r2SCAN meta-GGA run on tetragonal CoNiBeSi [P4/nmm] finished: ΔH_f = -0.5 eV per atom
r2SCAN meta-GGA run on monoclinic NaLiRh5CuAu4In20 [Cm] finished: calculated density = 8.94 g/cm^3, formation energy with respect to competing phases = 72 meV per atom, cohesive energy = 3.29 eV per atom, density of states at the Fermi level = 0.37 per eV per atom
r2SCAN+D4 run on monoclinic HfMo6S14I4Br2Cl6 [C2/m] finished: average surface energy of the equilibrium crystal shape = 0.21 J m⁻², proportion of the equilibrium particle surface occupied by the dominant facet type = 46 %, particle flatness (Wulff model) = 1.7, elongation of the equilibrium morphology = 1.02, E_form (5 nm NP) = -0.862 eV per atom
r2SCAN meta-GGA run on monoclinic MnTiN2 [P2/c] finished: highest magnetic moment on any atom = 3.92 μ_B, J_s = 0.00 T, magnitude of the spin polarization at the Fermi level = 0.00 %, FM stabilisation energy against the most favourable competing order = -71 meV per magnetic atom
r2SCAN meta-GGA run on hexagonal PrPt6B2 [P6/mmm] (remark: 4f moments left out) finished: total magnetic moment per atom = 0.0 Bohr magnetons per atom
HSE06 hybrid DFT run on tetragonal CuGaSiTe4 [I-4] finished: calculated minimum direct band gap = 0.92 eV
r2SCAN+rVV10 run on BaPbSb2(PO4)4(P2O7) [P3] finished: calculated band gap = 1.1 eV
r2SCAN+rVV10 run on orthorhombic BiIrS3 [Pnma] finished: calculated band gap = 0.6 eV
r2SCAN meta-GGA run on trigonal GaAl2N3 (11-20) [P3m1] finished: E_surf = 2.3 J m⁻²
r2SCAN meta-GGA run on triclinic MnGa3Nb11WO36 [P1] finished: bulk modulus K = 103 GPa
r2SCAN meta-GGA run on cubic ScV2Al20 [Fd-3m] finished: total magnetic moment per atom = 0.0 Bohr magnetons per atom
r2SCAN meta-GGA run on AlTi7N8 [Fm-3m], (100) surface finished: H2 adsorption energy ΔE_ads in the molecular state from r2SCAN = -0.16 eV
r2SCAN+rVV10 run on hexagonal HgP2 [P63/mmc] finished: total magnetic moment per atom = 0.0 Bohr magnetons per atom
r2SCAN meta-GGA run on monoclinic Cu2GeS3 [Cc] finished: atomic volume = 18 Å^3/atom
DFT-LDA run on hexagonal Co3Ni3GeP2 [P-62m] finished: bulk modulus K = 241 GPa
TASK run on trigonal CaTiTeO6 [P312] finished: calculated energy difference ΔE_g between the smallest direct and fundamental band gaps in TASK = 0.30 eV
r2SCAN meta-GGA run on orthorhombic SrLaNiCu2 [Cmcm] finished: bulk modulus K = 56 GPa
HSE06 hybrid DFT run on monoclinic LaNb7O12 [P21/c] finished: calculated minimum direct band gap = 1.21 eV, bandgap calculated with spin–orbit coupling (SOC) = 1.20 eV
r2SCAN meta-GGA run on monoclinic CmTi2O6 [C2/m] finished: bulk modulus K = 141 GPa
r2SCAN meta-GGA run on rhombohedral TiMnFe4Si2 [R-3m] finished: bulk modulus K = 241 GPa
HSE06 hybrid DFT run on LaBi3S8 [Cm] finished: calculated band gap = 1.6 eV
r2SCAN meta-GGA run on C14 CaMg2 finished: calculated density = 1.74 g/cm^3, formation energy with respect to competing phases = -54 meV per atom, cohesive energy = 1.97 eV per atom, density of states at the Fermi level = 0.57 per eV per atom
G0W0 with spin-orbit coupling run on Ba3Ge2O4 [R-3m] finished: calculated band gap = 0.7 eV
HSE06 with spin-orbit coupling run on orthorhombic SrAg2GeSe4 [I222] finished: calculated band gap = 0.7 eV